Calculated properties

[ωB97X-D3(BJ)] the gas-phase protolysis NiClI + HI → NiI2 + HCl: bond length r(Ni–Cl) (reactant 1, reacting bond) = 2.07 Å, Mayer bond index for the Ni-Cl bond that reacts in the first reactant = 1.13, Hirshfeld charge q_Ni in reactant 1 = 0.34 e, H–I bond length (reacting bond, second reactant) = 1.61 Å, MBO of the reacting H–I bond in reactant 2 = 0.99